BEEF-vdW predicts that the (110) face of TiFe2In in P4/mmm, no. 123 (6.4 Å slab) (remark: doubtful) has a mean density of states in a window of roughly ±0.2 eV centred on E_F of 1.310 states/eV per atom, a spin polarisation in the vicinity of the Fermi level of -48.15 % and a maximum site-projected spin moment of 2.000 Bohr magnetons.

optB86b-vdW gives neutral H in an interstitial position in La2AsTe in R-3m, no. 166 (28-atom host supercell) a mean density of states in a window of roughly ±0.4 eV centred on E_F of 0.404 states/eV per atom.

HSEsol gives TiNb2WCo2 in I4mm, no. 107 (remark: doubtful: it includes the strain energy of another functional's geometry) a ΔE_mix vs. P4/mmm Ti3WCo2 and P4/mmm Nb3WCo2 of 260.5 meV atom⁻¹.

hybrid DFT (HSE06) predicts that MnAl2O4 spinel in Fd-3m (remark: not the ground state) has a magnetic moment of 0.71 μB/atom.

optB88-vdW predicts that a neutral vacancy on the Sn sublattice (next to 3 Au and 1 Cu) in Au4CuInSn6 in P1, no. 1 (supercell size: 24 atoms, reference: pure elements) (remark: doubtful: it includes the strain energy of another functional's geometry) has a formation energy E_f of -0.06 eV.

rVV10 predicts that neutral B on the C site in UB2C in Pmma, no. 51 (32-atom host supercell) (remark: doubtful) has a total spin moment m_s of the cell of 6.742 Bohr magnetons and a maximum site-projected spin moment of 0.670 Bohr magnetons.

DFT-PBEsol predicts that the (110) face of SrTl in Pm-3m, no. 221 (8.5 Å slab) has a mean density of states in a window of roughly ±0.2 eV centred on E_F of 0.835 states/eV per atom.

HSE12+SOC gives Sr2In3Bi2 in C2/m, no. 12 a mean density of states in a window of roughly ±0.2 eV centred on E_F of 0.379 states/eV per atom.

DFT (r2SCAN) gives Y4RuSe3 in Cmmm, no. 65 a unit-cell edge length a of 8.529 angstrom, a unit-cell parameter b of 11.58 angstrom, a c-axis length of 3.963 angstrom, a theoretical density of 5.887 g/cm³, a mean nearest-neighbour (NN) spacing of 2.778 angstrom and an avg. distance from Ru to its 6 NNs of 2.761 angstrom.

DFT (r2SCAN) predicts that a neutral vacancy on the Ir sublattice in CaNb2Ir2 in I4/mmm, no. 139 (25-atom host supercell) has a mean density of states in a window of roughly ±0.4 eV centred on E_F of 0.572 states/eV per atom.

BLYP predicts that P substituting for Te (site 1 of 3) in MgCd5Te6 in P-4m2 (1 in 12) (remark: doubtful) has a total spin moment m_s of the cell of 0.369 Bohr magnetons and a maximum site-projected spin moment of 0.069 Bohr magnetons.

MACE-MPA-0 (machine-learned potential) gives W2NiB2 in Immm, no. 71 a formation energy of -0.44 eV/atom.